Simulation summary

monoclinic AsSe2 (space group C2); DFT (r2SCAN) (remark: signs depend on the cell's orientation); second-harmonic coefficient (d22) -227 pm/V; second-harmonic coefficient (d16) 42.8 pm/V; second-harmonic coefficient (d14) -9.17 pm/V; second-harmonic coefficient (d23) -5.12 pm/V